Within MN12-SX, ferroelectric LiNbO₃ (+1% equibiaxial strain in (0001)) is found to have a computed lowest direct bandgap of 5.398 eV. Experimentally, unstrained LiNbO3 (R3c) has a smallest direct gap of 3.8 eV (single crystal, optical absorption). GeSi₂ (space group I4₁/amd) (+2.4% equibiaxial strain in (001)) was studied in hybrid DFT (HSE06), where its computed lowest direct bandgap equals 0.678 eV.